Simulation summary

Formula & Space group & Method & Result \\
\hline
FrLuS2 & P63/mmc & r²SCAN+SOC & electron effective mass 0.44 m_e \\
ordered Cs1.5K0.5LiP & Pm & DD-RSH-CAM & computed band gap 2.0 eV \\